Simulation summary

[r2SCAN meta-GGA] chalcopyrite magnesium silicon phosphide (I-42d): density = 2.28 g/cm^3, energy relative to competing phases = -77 meV per atom, E_coh = 3.81 eV per atom [observed: density 2.3 g/cm³ (chalcopyrite, 298 K, X-ray)]
[r2SCAN meta-GGA] Sc8Zr7N6 (R-3m): calculated Eg = 0.0 eV
[r2SCAN meta-GGA] Cu4SiP11(111) (P-4): E_surf = 0.8 J/m^2
[r2SCAN meta-GGA] LiNb12C9S6 (P-31m): modulus of elasticity in shear = 71 GPa, Young's modulus (Y) = 174 GPa
[r2SCAN meta-GGA] Fe5CoGe6 (P2/m): maximum local magnetic moment = 2.39 μB, spontaneous magnetization = 0.00 T, absolute DOS spin polarization at EF = 0.00 %, energy of the lowest non-ferromagnetic order relative to the ferromagnetic state = -29 meV per magnetic atom
[optB86b-vdW] Li6Nb5WOF35 (P1): E_f = -3.1 eV per atom
[r²SCAN+D4] Sb4Se3 (R-3m): E_f = -0.2 eV per atom
[r²SCAN+rVV10] BaInGeF (P4/nmm), (102) surface: work function Φ = 3.2 eV